SnGeMnTe4 in Cm by r2SCAN+rVV10 (remark: doubtful: it includes the strain energy of another functional's geometry) => energy of mixing from Sn2MnTe4 and Ge2MnTe4 in the C2/m structure 1.661 meV/atom